- FeGaIr<sub>2</sub> [Fm-3m]: phonons alone in PBEsol, with the spins held in order, at 300 K phonon-limited resistivity at 300 K 7.21 μΩ cm, phonon-limited mean free path of electrons at 300 K 46.8 nm